Calculations on Ba2Fe2O5 (P4/mmm) (spins parallel) with DFT-PBEsol yield a unit cell dimension a of 3.868 angstrom, a length of lattice vector c of 8.007 angstrom, a theoretical density of 6.465 g cm⁻³ and a mean nearest-neighbour distance of 2.105 angstrom. Experiment gives unstrained PtFe (CuAu type (L1_0), P4/mmm) a = 2.719, c = 3.722 Å (primitive tetragonal cell, c/a = 1.369). Experiment gives unstrained PtFe (tetraferroplatinum, P4/mmm) a density of 15.07 g/cm³. With DFT-PBEsol, we obtain for L10 PtFe (P4/mmm) (+0.8% biaxial strain in the (001) plane) (remark: not the ground state) a unit cell dimension a of 2.724 angstrom, a length of lattice vector c of 3.620 angstrom, a theoretical density of 15.51 g cm⁻³, a mean nearest-neighbour distance of 2.643 angstrom, a shortest Fe–neighbor distance in the first coordination shell of 2.643 angstrom and a longest Fe bond length in the first coordination shell of 2.724 angstrom.